Q: What does ωB97X-D3(BJ) give for gaseous RuO(CH3)Cp(CO)?
A: The electric dipole moment is 3.59 D.

Q: What does optB88-vdW//rev-vdW-DF2 give for the elementary step (CH3)2NNH2* ⟶ CH3N(CH2)NH2* + H* on a Ru(0001) surface precovered with 2,4-dimethylpentadienyl (C7H11) at 1.3 nm⁻² (1.59 nm² cell, dmpd: 2,4-dimethylpentadienyl) (remark: the same calculation in rev-vdW-DF2 missed its lab check on clean surfaces' barriers; any barrier to entering the layer is left out)?
A: The ETS relative to the gas-phase reactant is -0.82 eV.

Q: What does TASK give for O interstitial close to the Si(001)/Si4O5N2 interface (2.3 Å into the Si from interface 1, bonded to 2 Si at charge 0) (remark: one site in one model; shallow levels aren't counted)?
A: The thermodynamically stable charge state across the entire band gap of Si is 0.00 e.

Task: estimate the PBE0-D3(BJ)//ωB97X-D3(BJ) result for the gas-phase dissociative electron attachment e⁻ + Pt(OH)(acac) → Pt(acac)⁻ + OH (acac: acetylacetonato) (remark: not checked against measurements).
Answer: thermodynamic threshold (T = 0 K) 2.43 eV

Q: What does r2SCAN+rVV10 give for the reaction PH3(g) → PH2* + H* (dissociative adsorption; PH2 goes to the Al atom and H to the N atom) at two bonded surface atoms (bare Al and bare N) on bare AlN (11-20) surface (in-plane supercell area of 1.07 nm²) (remark: charges from the smooth valence density)?
A: The combined Bader charge of the gas-phase-derived atoms at the saddle point is -0.18 e and the Σq_Bader over the gas-derived atoms, products adsorbed is -0.31 e.

Q: What does r2SCAN+rVV10 give for Zr(NEtMe)4 adsorbed on a free monolayer of MoS2, with one top S in 16 missing (not dissociated, surface concentration 0.72E14 cm-2) (remark: the gap nearly closes, so it's sensitive to the cell and method)?
A: The net Bader charge of the adsorbate is 0.08 e and the ΔE_vac on adsorption is -0.39 eV.

Task: estimate the LAK with a full core hole on r2SCAN geometries result for an O atom (neighbours Ga at 1.91 Å (which has 4 O), Ga at 1.91 Å (5 O), In at 2.12 Å (6 O), In at 2.58 Å (6 O)) in amorphous In-Ga oxide (In:Ga = 1:2) (defect-free, quenched sample 4, 1 eV broadening, energy scale calibrated to ZnO's measured peak) (remark: not checked against measurements; a learned potential made the glass).
Answer: maximum cross-section σ_max of the 1st of 3 O K-edge absorption peaks 1.04 Mb, X-ray absorption cross-section σ at the 2nd of 3 O K-edge peaks 0.95 Mb and O K-edge NEXAFS cross section at the 3rd of 3 maxima 0.80 Mb

Q: What does DFT (PBEsol) give for amorphous Mo72Si18O10 (melt-quenched) (remark: a learned potential made the glass)?
A: The mass-to-volume ratio m/V is 8.83 g/cm^3.

Task: estimate the DFT (r2SCAN) result for an O atom (bonded to 2 In and 1 Ga; 2.78 Å from the defect) at an O vacancy (charge 0; the missing O was bonded to 1 In and 2 Ga; nearest metals In at 1.3 Å, Ga at 1.6 Å, In at 3.5 Å, Ga at 3.5 Å and Ga at 3.5 Å) in amorphous In-Ga-O with In:Ga = 1:1 (remark: such values missed their lab check; a learned potential made the glass; includes a lasting rearrangement of the glass).
Answer: ¹⁷O quadrupolar coupling constant C_Q 5.27 MHz and asymmetry parameter η of the electric field gradient tensor 0.22

Q: What does G0W0@ωB97X-D3(BJ)//ωB97X-D3(BJ) give for gaseous Ir(Me-amd)(CO)2 (name: dicarbonyl(N,N'-dimethylacetamidinato)iridium) (remark: not checked against measurements)?
A: The binding energy of occupied level 1, counted from the highest, with levels of like energy grouped is 7.7 eV, the binding energy of occupied level 2, counted from the highest, with levels of like energy grouped is 7.8 eV, the binding energy of occupied level 3, counted from the highest, with levels of like energy grouped is 8.6 eV, the binding energy of occupied level 4, counted from the highest, with levels of like energy grouped is 9.5 eV, the binding energy of occupied level 5, counted from the highest, with levels of like energy grouped is 9.8 eV and the binding energy of occupied level 6, counted from the highest, with levels of like energy grouped is 10.8 eV.

Task: estimate the r2SCAN ΔSCF on r2SCAN+rVV10 geometries result for an F atom (in F4W; bonded to W, and to Hf of the surface; F-W 2.25 Å, F-surface Hf 2.06 Å) of the adsorbed product of the step WF5* → WF4* + F* (earlier: WF6 dissociates at its bond to F) on bare monoclinic HfO2(-111) (coverage 0.76 per nm²) (remark: not checked against measurements; the product may have lower forms).
Answer: F 1s binding energy shift relative to F bonded to W in gas-phase WF6 -3.32 eV, F 1s binding-energy shift excluding final-state relaxation, relative to F bound to W in gaseous WF6 -2.17 eV and F 1s core-level shift minus its initial-state part, relative to F bonded to W in gas-phase WF6 -1.15 eV

Q: What does LAK on r2SCAN geometries give for a Zn atom (bonded to 5 O; 3.84 Å from the defect) at interstitial H (charge -1; as H on metal; nearest metals Zn at 1.7 Å, In at 2.0 Å, Zn at 2.8 Å, In at 3.3 Å and Zn at 3.4 Å) in amorphous In-Ga-Zn oxide (In:Ga:Zn = 1:1:4) (remark: such values missed their lab check; a learned potential made the glass; usually not the lowest form at this charge)?
A: The ⁶⁷Zn quadrupolar coupling constant C_Q is -18.9 MHz.

Q: What does DFT (r2SCAN) give for an O atom (bonded to 1 In and 3 Zn; 3.88 Å from the defect) at an O vacancy (charge +2; the missing O was bonded to 3 In and 1 Zn; nearest metals In at 2.2 Å, Zn at 2.2 Å, In at 2.5 Å, In at 2.5 Å and Zn at 3.2 Å) in amorphous In-Zn oxide (In:Zn = 1:2) (remark: not checked against measurements; a learned potential made the glass; includes a lasting rearrangement of the glass; without the cell's charged background, about 0.2 eV higher per unit of positive charge; with the core hole its sign may differ)?
A: The initial-state O 1s core-level shift (CLS) from the mean O binding energy in the defect-free film is 0.31 eV and the initial-state O 1s core-level binding energy shift relative to the same atom in the defect-free structure is 0.05 eV.

Q: What does DFT (r2SCAN) give for an O atom (bonded to 3 In and 1 Ga; 3.72 Å from the defect) at interstitial H (charge -1; as a hydroxyl; nearest metals In at 2.6 Å, In at 2.7 Å, In at 2.8 Å, Zn at 3.2 Å and In at 3.2 Å) in amorphous 4:1:1 indium-gallium-zinc oxide (remark: not checked against measurements; a learned potential made the glass; it may ionize in a larger cell; metals trap two of the electrons, and in HSE06 such forms are almost never as stable as charge +1; without the cell's charged background, about 0.2 eV higher per unit of positive charge; with the core hole its sign may differ)?
A: The initial-state O 1s core-level shift (CLS) from the mean O binding energy in the defect-free film is 0.58 eV and the initial-state O 1s core-level binding energy shift relative to the same atom in the defect-free structure is 0.12 eV.

Q: What does rev-vdW-DF2 give for an ordered monolayer of the phosphonic acid C11H25O4P (R-PO(OH)2 → RPO3H* + H*, R = 11-hydroxyundecyl, H* on a surface anion) on bare rutile SnO2(110) (remark: not checked against measurements; sensitive to the slab's thickness; a small difference, which magnifies errors; at one density or more, a proton has passed between the heads, so the equation gives their average form; at one density or more, protons moved, so the layer isn't quite the equation's product)?
A: The differential reaction energy per molecule from 2.33 to 3.11 molecules/nm² (negative = favorable) is -3.0 eV.

Task: estimate the DFT (r2SCAN) result for sodium impurity atoms dissolved in TaN (space group P-62m) (chemical potentials bounded by the elemental phases or spontaneous vacancy formation, competing compounds not considered) (remark: this method missed its lab check; may not be converged with the cell's size; this route is in doubt).
Answer: equilibrium activation energy Q for diffusion via Ta vacancies in the Ta-rich limit, measured from its lowest-energy site 7.33 eV and N-rich equilibrium activation enthalpy of diffusion via V_Ta, with its most stable site as the zero of energy 4.63 eV

Q: What does r2SCAN+rVV10//rev-vdW-DF2 give for the surface reaction CHCHO_ads → CHCO_ads + H_ads on single-crystal Ir(100) (remark: not checked against measurements)?
A: The reaction energy with each species adsorbed separately is -0.15 eV.

Q: What does hybrid DFT (HSE06) give for a C interstitial in m-ZrO2 (spin-polarized, total moment 0 μB at charge state +2 and 1 μB at charge state +1) (remark: one charge is never the lowest (negative U); the host also self-traps holes; such energies were too low in their lab check)?
A: The vertical photoluminescence energy for hole capture at charge +1 is 2.08 eV and the vertical optical ionization energy, hole to the valence band, initial charge state +2 is 4.95 eV.

Task: estimate the HSE06+rVV10 on r2SCAN+rVV10 geometries result for isolated Nb atom on substrate-free single-layer h-BN with a 21.8° misorientation tilt boundary of pentagons and heptagons having homonuclear N-N bonds (at the site where it settles coming from above, 96 atoms per repeat unit of the sheet) (remark: the cell has a second, opposite boundary).
Answer: energy of the highest occupied state referenced to the atom-side vacuum level -4.08 eV and lowest unoccupied level relative to vacuum on the atom side -1.84 eV

Task: estimate the RPBE//rev-vdW-DF2 result for the SiH3N(CH3)2 adsorbate on the silicon-terminated (111) face of C54-structured TiSi2 already covered by 8.8 additional silicon atoms per square nanometer (in-plane cell area 1.36 nm²) (remark: the same calculation in rev-vdW-DF2 missed its lab check on clean surfaces).
Answer: binding energy to the surface (negative if bound) 0.19 eV

Q: What does hybrid DFT (HSE06) give for a Bi atom occupying an Al lattice site in AlSb (space group F-43m)?
A: The minimum stable charge state is 0.00 e.

Task: estimate the LAK on r2SCAN geometries result for GaN (P63mc) with Hf on 6.25% of the Ga sites (2.7×10²¹ cm⁻³) (periodic array of neutral dopants, at the undoped r2SCAN lattice, no spin-orbit coupling) (remark: not checked against measurements).
Answer: height of the Fermi level above the conduction band bottom in the undoped crystal with the same free-electron density and a uniform neutralising background 1.865 eV

Q: What does harmonic transition-state theory on r2SCAN+rVV10//rev-vdW-DF2 give for the reaction Ni(EtCp)2* → Ni(cyclo[C(CHCH3)CHCHCHCH])(EtCp)* + H* on Al/Ni-terminated NiAl(110) precovered with 21.9 Ni per nm² (1.64 nm² cell) (remark: the same calculation in rev-vdW-DF2 missed its lab check on clean surfaces' barriers; may include the slab's own magnetism; the program warned about an electronic state; may be too fast, as any rise to the separated fragments isn't counted)?
A: The base-10 logarithm of the forward reaction rate constant in s⁻¹ at 200 °C is 7.5, the base-10 logarithm of the forward reaction rate constant in s⁻¹ at 300 °C is 8.4, the base-10 logarithm of the forward reaction rate constant in s⁻¹ at 400 °C is 9.1 and the log10 of the reaction probability per incident gas molecule at 300 °C is 0.0.

Q: What does HSE06 ΔSCF on r2SCAN geometries give for an In atom (with a share of the trapped electrons; neighbours O at 2.07, 2.12, 2.14 and 2.16 Å; nearest metal In at 3.02 Å; 1.91 Å from the defect) at an O vacancy (charge 0; the missing O was bonded to 2 In and 2 Zn; nearest metals In at 1.8 Å, In at 1.9 Å, Zn at 2.0 Å, Zn at 2.6 Å and Ga at 3.7 Å) in amorphous 5:1:6 indium-gallium-zinc oxide (remark: not checked against measurements; a learned potential made the glass)?
A: The ΔEB(In 3d) with respect to the pristine-film In average is 0.11 eV.